Computed values

r2SCAN+D3(BJ) predicts that an ultrathin sheet of Bi2Sb2Te3Se3 (remark: doubtful: it includes the strain energy of another functional's geometry) has an energy of mixing from BiSbTe3 and BiSbSe3 as such sheets of 15.88 meV/atom.

CHGNet 0.3.0 (machine-learned potential) predicts that an ultrathin sheet of BiSbTe2Se has an energy of mixing from BiSbTe3 and BiSbSe3 as such sheets of -7.832 meV/atom.

r²SCAN gives an ultrathin sheet of Bi2Sb2TeSe5 an energy of mixing from BiSbTe3 and BiSbSe3 as such sheets of 24.29 meV/atom.